Calculated properties

## In3AuTi4 (P4/mmm, #123), (110) facet, 10.4 Å film
r2SCAN+SOC results
remark: doubtful: it includes the strain energy of another functional's geometry
specific surface energy: 1.4 J/m^2

## MoW4Ta3 (P4/mmm, #123), (110) facet, 9.0 Å film
r2SCAN+SOC results
remark: doubtful: it includes the strain energy of another functional's geometry
specific surface energy: 3.2 J/m^2

## ZrPdSb2 (P4/nmm, #129), (100) facet, 8.5 Å film
HSE12s+SOC results
remark: doubtful: it includes the strain energy of another functional's geometry
specific surface energy: 1.1 J/m^2

## Au2La3As4 (C2/m, #12), (010) facet, 8.4 Å film
MACE-MPA-0 (machine-learned potential) results
specific surface energy: 0.8 J/m^2

## ULaAs2 (P4/mmm, #123), (110) facet, 11.8 Å film
SevenNet-0 (machine-learned potential) results
specific surface energy: 0.6 J/m^2

## Al2GaAsSb2 (I-4m2, #119), (100) facet, 8.5 Å film
r2SCAN+D3(BJ)-ATM results
specific surface energy: 0.8 J/m^2

## Sc4FeGa3 (P4/mmm), (110) surface, 9.1 Å film
r2SCAN meta-GGA results
specific surface energy: 1.3 J/m^2

## Pb4SnSeTe4 (R-3m), (11-20) surface, 4.5 Å film
DFT (PBEsol) results
specific surface energy: 0.3 J/m^2